Q: What does GGA-PBEsol give for BaCrF6 [R-3m] (-1% biaxial strain parallel to (0001))?
A: The D(E) averaged from about 0.2 eV below to about 0.2 eV above E_F is 0.904 states/eV per atom, the spin polarization around the Fermi energy is 100 %, the highest spin moment of any atom is 1.693 Bohr magnetons, the energy relative to the unstrained structure is 1.017 meV atom⁻¹ and the half-trace of the in-plane stress tensor (compression negative) is -1.329 GPa.

Task: estimate the r²SCAN result for ordered Ba0.75Sr0.25 [P4/mmm] (remark: doubtful: the average over energy may be far from the value at the Fermi level itself, and can even change the other way).
Answer: D(E) averaged from about 0.2 eV below to about 0.2 eV above E_F 1.318 states/eV per atom